BEEF-vdW run on InCaSrN in Cmcm, (0 0 1) face, 7.4 Å thick layer (remark: doubtful: it includes the strain energy of another functional's geometry) finished: surface energy γ = 0.56 J m-2
hybrid DFT (HSE06) run on In₂AuBaSi in I4mm, (1 0 0) face, 6.9 Å thick layer (remark: doubtful: it includes the strain energy of another functional's geometry) finished: surface energy γ = 0.66 J m-2
hybrid DFT (HSE06) run on In₂Ni₂Ca in C2/m, (1 1 0) face, 11.1 Å thick layer (remark: doubtful: it includes the strain energy of another functional's geometry) finished: surface energy γ = 1.01 J m-2
DFT-PBEsol run on Mn₂Ge in P6₃/mmc, (10-10) face, 14.2 Å thick layer finished: surface energy γ = 2.07 J m-2
DFT-PBEsol run on NbRu3Ni2Al4 in Amm2, (010) surface, 8.4 Å film finished: surface energy γ = 2.26 J m-2
MACE-MPA-0 (machine-learned potential) run on TiPdSi in Pnma, (001) surface, 3.7 Å film finished: surface energy γ = 1.92 J m-2
EAM (force field) run on Ag₂AuPt in C2/m, (0 1 0) face, 7.1 Å thick layer finished: surface energy γ = 1.41 J m-2
HISS run on tolovkite (IrSbS) in P213, (001) surface, 6.0 Å film (remark: doubtful: it includes the strain energy of another functional's geometry) finished: surface energy γ = 1.31 J m-2
r2SCAN+rVV10 run on potassium hexafluoronickelate(IV) in Fm-3m, (1 1 1) face, 14.0 Å thick layer finished: surface energy γ = 0.24 J m-2
DFT (r2SCAN) run on Ti₂HfC₂N in P3m1, (11-20) face, 9.3 Å thick layer finished: surface energy γ = 3.55 J m-2
PET-MAD-S 1.6 (machine-learned potential) run on AgZrHf in P4/mmm, (1 1 0) face, 9.0 Å thick layer finished: surface energy γ = 1.91 J m-2
DFT (r2SCAN) run on Ti₅Sb in Cmmm, (1 0 0) face, 12.0 Å thick layer finished: surface energy γ = 1.70 J m-2